Simulation summary

cubic Laves phase ScFe$_2$ (111), top layer Fe, then Sc and, on the other side, top layer Sc, then 3 Fe | r²SCAN | average surface energy: 2.14 J m-2 | mean direction-averaged surface stress (tensile positive): 1.8 N/m
Ba$_8$Bi$_4$O$_{17}$ (001) (No. 1), top layer O, then Ba$_2$O and, on the other side, top layer O, then Bi | r²SCAN | average surface energy: 0.61 J m-2 | mean direction-averaged surface stress (tensile positive): 0.3 N/m
NbO (100) (No. 221), top layer NbO$_2$, then Nb$_2$O and, on the other side, top layer Nb$_2$O, then NbO$_2$ | r²SCAN | average surface energy: 1.67 J m-2 | mean direction-averaged surface stress (tensile positive): 3.6 N/m
BeZnSn$_2$As$_4$ (101) (No. 121), top layer a half layer of Sn, then As | r²SCAN | average surface energy: 0.85 J m-2 | mean direction-averaged surface stress (tensile positive): 0.9 N/m
YRhIr (011) (No. 74), top layer Rh, then Y and, on the other side, top layer Y, then RhIr$_2$ | r²SCAN | average surface energy: 2.01 J m-2 | mean direction-averaged surface stress (tensile positive): 3.3 N/m
Sr$_2$PtGa$_3$ (10-10) (No. 187), top layer 2 Sr, then PtGa and, on the other side, top layer 2 Ga, then PtGa | r²SCAN | average surface energy: 1.05 J m-2 | mean direction-averaged surface stress (tensile positive): 1.2 N/m
YScPt$_2$Ga$_4$ (001) (No. 38), top layer Sc, then 2 Ga and, on the other side, top layer Y, then 2 Ga | r²SCAN | average surface energy: 1.34 J m-2 | mean direction-averaged surface stress (tensile positive): 1.0 N/m
Ag$_2$CdSnSe$_2$S$_2$ (112) (No. 42), top layer Ag$_2$CdSnSe$_2$S$_2$, then Ag$_2$CdSnSe$_2$S$_2$ | r2SCAN+rVV10 | average surface energy: 0.53 J m-2 | mean direction-averaged surface stress (tensile positive): 0.5 N/m